Calculated properties

compound, symmetry, case, theory, remark, average transverse strain [%]
alpha-Si3N4, P31c, uniaxial strain ∥ [11-20]: -2.4%, PBE, -, 0.589
Mn3Ir, P63/mmc, uniaxial strain ∥ [1-100]: +3%, PBE, -, -0.783
AlGaO3, R3c, -0.5% uniaxial strain along [0001], PBEsol, doubtful, 0.105
Mg3GaAlO6, R3m, uniaxial strain ∥ [0001]: +1%, r2SCAN, -, -0.234
ZrTa2, I4/mmm, uniaxial strain ∥ [001]: +1.5%, PBEsol, -, -0.541
tetragonal chalcocite (Cu2S), -, uniaxial strain ∥ [110]: +0.5%, r2SCAN, -, -0.206
Sr2TiNbO6, P4/mmm, -0.8% uniaxial strain along [001], PBEsol, -, 0.167
PdNi2, P-3m1, -1% uniaxial strain along [0001], PBEsol, -, 0.271
HfZr3WC5, R3m, uniaxial strain ∥ [11-20]: -3%, PBEsol, -, 0.679
Bi2AlFeO6, R3, uniaxial strain ∥ [0001]: +1.5%, PBEsol, not the ground state, -0.217
ZrSeTe, P-6m2, uniaxial strain ∥ [11-20]: +2%, PBE+D3(BJ), -, -0.803
InS, I4/mcm, +1.5% uniaxial strain along [001], PBE, -, -0.346
Sr2ZrRuO6, I4/m, uniaxial strain ∥ [001]: +2.4%, PBEsol, -, -0.640
CdS, P63mc, -1.5% uniaxial strain along [0001], PBEsol, -, 0.478
AlN, -, uniaxial strain ∥ [0001]: +0.8%, PBE, -, -0.154
2H-SiC, P63mc, +2.4% uniaxial strain along [1-100], PBEsol, -, -0.328
Hf4ZnSi, I422, uniaxial strain ∥ [110]: +2%, PBE, -, -0.567
Al2PSb, R3m, uniaxial strain ∥ [0001]: -2%, PBE, -, 0.441
covellite CuS, -, uniaxial strain ∥ [0001]: +1.2%, PBE, -, -0.140
ScInN2, P4/mmm, uniaxial strain ∥ [001]: +1.5%, PBEsol, -, -0.390
SnSiC2, P63mc, uniaxial strain ∥ [11-20]: +0.75%, PBEsol, -, -0.145
ZnO, -, uniaxial strain ∥ [0001]: +1%, PBE, -, -0.312
HfSeTe, P3m1, -1.5% uniaxial strain along [1-100], PBE+D3(BJ), -, 0.265
BaCrSb2, I4/mmm, uniaxial strain ∥ [001]: +1.5%, PBE, -, -0.464
ReNCl4, I4, uniaxial strain ∥ [001]: +0.8%, r2SCAN+rVV10, -, -0.220
SnPt2S3Se3, P3m1, uniaxial strain ∥ [11-20]: +0.75%, r2SCAN+D3(BJ), -, -0.330
RhCuAl4, I422, +2.4% uniaxial strain along [001], PBEsol, -, -0.638
wakefieldite (YVO4), -, uniaxial strain ∥ [110]: +3%, PBEsol, -, -1.233
NaLiNb2O6, R3, uniaxial strain ∥ [0001]: -1%, PBEsol, -, 0.259
TaO2F, P4/mmm, uniaxial strain ∥ [001]: -1.2%, PBE, -, 0.047
SnGe, I-4m2, uniaxial strain ∥ [110]: +3.6%, PBE, -, -0.994
Mo2SSe2Te, P3m1, uniaxial strain ∥ [0001]: -2.25%, PBE+D3(BJ), -, 0.171